Calculated properties

formula	symmetry	case	functional	remark	result	experimental value
Pt2Se6Zr	P-3m1	under uniaxial strain of -2% in the [1-100] direction	LDA	-	electronic DOS in a window of about ±0.2 eV centered on the Fermi energy 0.159 states/eV per atom	-
CoCu2Pt2Rh	Pmm2	-	PBE	-	electronic DOS in a window of about ±0.2 eV centered on the Fermi energy 1.154 states/eV per atom; spin polarisation in the vicinity of the Fermi level -35.64 %; maximum local spin moment 1.901 μB	-
BNi3	R-3c	-	PBE	doubtful	electronic DOS in a window of about ±0.2 eV centered on the Fermi energy 0.458 states/eV per atom	-
PbTe2Zn	R-3m	pressurized to 2 GPa	PBEsol	-	electronic DOS in a window of about ±0.2 eV centered on the Fermi energy 0.225 states/eV per atom; average electron speed at the Fermi level 6.563 10⁵ m/s	-
Se2Sn	P-3m1	same cell size and shape as PtSe2	PBE+D3(BJ)	-	electronic DOS in a window of about ±0.2 eV centered on the Fermi energy 0.319 states/eV per atom	-
Ag3Cu3Sn2	Amm2	-	PBE	-	electronic DOS in a window of about ±0.2 eV centered on the Fermi energy 0.298 states/eV per atom	-
FeMnNi3Pd3	P4mm	ε_biax = -1.5% in the (001) plane	LDA	-	electronic DOS in a window of about ±0.2 eV centered on the Fermi energy 0.740 states/eV per atom; spin polarisation in the vicinity of the Fermi level -30.41 %; maximum local spin moment 3.468 μB	-
CCrNTi	R3m	same cell size and shape as VTiCN	revPBE	-	electronic DOS in a window of about ±0.2 eV centered on the Fermi energy 0.593 states/eV per atom; average electron speed at the Fermi level 2.945 10⁵ m/s; spin polarisation in the vicinity of the Fermi level 43.88 %; maximum local spin moment 2.236 μB	-
AgHgO	F-43m	-	PBE	-	electronic DOS in a window of about ±0.2 eV centered on the Fermi energy 0.258 states/eV per atom; average electron speed at the Fermi level 6.431 10⁵ m/s; Voigt–Reuss–Hill shear modulus 9.27 GPa; isotropic Young's modulus in the Voigt–Reuss–Hill (VRH) scheme 26.79 GPa; C11 117.3 GPa; C12 62.72 GPa	-
LiNbSe3	R-3c	at 2 GPa	vdW-DF-cx	-	electronic DOS in a window of about ±0.2 eV centered on the Fermi energy 0.156 states/eV per atom	-
B1 NdS	-	-	PBE	-	electronic DOS in a window of about ±0.2 eV centered on the Fermi energy 1.837 states/eV per atom; average electron speed at the Fermi level 1.283 10⁵ m/s; spin polarisation in the vicinity of the Fermi level 84.87 %; Voigt–Reuss–Hill shear modulus 37.92 GPa; isotropic Young's modulus in the Voigt–Reuss–Hill (VRH) scheme 95.88 GPa; C11 168.3 GPa	-
MoP3TaW	Amm2	-	rVV10	-	electronic DOS in a window of about ±0.2 eV centered on the Fermi energy 0.462 states/eV per atom	-
MoNTi	R3m	same cell size and shape as TiMoC	LDA	-	electronic DOS in a window of about ±0.2 eV centered on the Fermi energy 0.595 states/eV per atom; average electron speed at the Fermi level 3.339 10⁵ m/s	-
FeNi	R-3m	same cell size and shape as FePd	PBE	-	electronic DOS in a window of about ±0.2 eV centered on the Fermi energy 1.350 states/eV per atom; average electron speed at the Fermi level 2.703 10⁵ m/s; spin polarisation in the vicinity of the Fermi level -74.22 %; maximum local spin moment 2.870 μB	unstrained Fe0.5Ni0.5 (alloy, Fm-3m): ordered moment 2.6 μB (for Fe, neutron diffraction and magnetometry)
Se5Sn3Te	P31m	same cell size and shape as Pt3TeSe5	LDA	-	electronic DOS in a window of about ±0.2 eV centered on the Fermi energy 0.320 states/eV per atom	-
rock-salt AsLa	-	pressurized to 1 GPa	r2SCAN	doubtful	electronic DOS in a window of about ±0.2 eV centered on the Fermi energy 0.051 states/eV per atom	-